{"formula": "titanium aluminum tantalum oxide (TiAlTa2O8)", "sg": "#3", "xc": "r²SCAN", "net spin moment [μB/atom]": 0.08}
{"formula": "Ga5N4P", "sg": "I-4m2", "case": "on the lattice of Al5N4P", "xc": "r²SCAN", "average nearest-neighbour interatomic distance [Å]": 1.960, "average distance from the Ga site to the atoms in its nearest-neighbour shell [Å]": 1.934}
{"formula": "Mn-Fe-Pd-Ni compound MnFePd2Ni4", "sg": "#123", "case": "+0.5% (001) biaxial strain", "xc": "PET-OMat-S (machine-learned potential)", "average volume per atom [Å³/atom]": 12.5}
{"formula": "Ta-Co-Al compound TaCo4Al3", "sg": "#123", "xc": "r²SCAN", "average volume per atom [Å³/atom]": 11.9}